Computed values

With r²SCAN, we obtain for monoclinic SrCuIn (C2/m) a resistivity at 300 K of 32.8 μΩ cm. Calculations on orthorhombic WAlSe$_4$ (Cmmm) with SevenNet-l3i5 (machine-learned potential) yield a volume of 23.3 Å³ per atom. Calculations on tetragonal AgBO$_2$ (I$\bar{4}$2d) with r²SCAN yield a lattice constant a of 4.671 Å, a lattice constant c of 6.761 Å, a density of 6.785 g/cm³ and a mean distance to the nearest neighbour of 1.725 Å. With r²SCAN, we obtain for monoclinic Y$_2$SbSe (C2/m) a density of states within about 0.4 eV of the Fermi level of 0.373 states/eV per atom and a highest zone-centre vibration of the computed cell of 206.3 cm⁻¹. With GGA-PBEsol, we obtain for NiAs-type MgTe (P63/mmc) (+1.5% shear strain between [1-100] and [11-20]) an energy relative to the unstrained cell of 0.397 meV/atom and a shear stress of 0.330 GPa. Calculations on monoclinic InGaAlN$_3$ (Cm) with GGA-PBEsol (remark: doubtful) yield a mean electronic relative permittivity of 6.206 and a long-wavelength refractive index (mean over directions) of 2.491. With SevenNet-l3i5 (machine-learned potential), we obtain for tetragonal In$_2$SSe$_2$ (I4$_1$md) an elastic constant C11 of 35.73 GPa, an elastic constant C12 of 6.29 GPa, an elastic constant C13 of 6.92 GPa, an elastic constant C33 of 29.53 GPa and an elastic constant C44 of 8.61 GPa. Calculations on rhombohedral Ga$_4$Al$_3$N$_4$As$_3$ (R3m) with r²SCAN yield a density of 4.863 g/cm³, a mean distance to the nearest neighbour of 2.075 Å, a lattice constant a of 3.509 Å, a lattice constant c of 61.55 Å and a mean distance from the N site to its 4 nearest neighbours of 2.056 Å.